| formula | case | method | remark | increase in s-electron count within the atomic sphere relative to the same atom without the defect |
|---|---|---|---|---|
| amorphous In-Ga-Zn oxide (In:Ga:Zn = 1:4:1) | Ga atom (with a share of the trapped electrons; neighbours O at 1.83, 1.86 and 1.96 Å; nearest metal In at 2.62 Å; 3.91 Å from the defect) at interstitial H (charge -1; as a hydroxyl; nearest metals Zn at 2.4 Å, Ga at 2.4 Å, Ga at 2.4 Å, Ga at 2.5 Å and Ga at 2.7 Å) | r²SCAN | a learned potential made the glass; metals trap two of the electrons, and in HSE06 such forms are almost never as stable as charge +1; includes a lasting rearrangement of the glass | 0.08 |
| amorphous In-Ga oxide (In:Ga = 1:2) | In atom (with a share of the trapped electrons; neighbours O at 2.12, 2.19 and 2.28 Å; H at 2.18 Å; nearest metal In at 2.87 Å; 2.06 Å from the defect) at an O vacancy holding one H (charge -1; as H on metal; the missing O was bonded to 1 In and 2 Ga; nearest metals Ga at 1.8 Å, In at 2.1 Å, Ga at 2.4 Å, In at 3.0 Å and Ga at 3.6 Å) | r²SCAN | a learned potential made the glass; it may ionize in a larger cell; metals trap two of the electrons, and in HSE06 such forms are almost never as stable as charge +1 | 0.21 |
| amorphous ternary oxide containing indium and gallium in a mole ratio of 1 to 5 | Ga atom (with a share of the trapped electrons; neighbours O at 1.84, 1.90 and 1.91 Å; nearest metal Ga at 2.47 Å; 1.73 Å from the defect) at an O vacancy (charge 0; the missing O was bonded to 3 Ga; nearest metals Ga at 1.4 Å, Ga at 1.7 Å, Ga at 2.1 Å, Ga at 3.1 Å and Ga at 3.6 Å) | r²SCAN | a learned potential made the glass | 0.08 |
| amorphous ternary oxide containing indium and zinc in a mole ratio of 5 to 1 | In atom (with a share of the trapped electrons; neighbours O at 2.05, 2.06 and 2.43 Å; nearest metal In at 2.91 Å; 2.26 Å from the defect) at an O vacancy (charge 0; the missing O was bonded to 3 In; nearest metals In at 2.3 Å, In at 2.3 Å, In at 2.4 Å, In at 2.8 Å and In at 3.2 Å) | r²SCAN | a learned potential made the glass | 0.17 |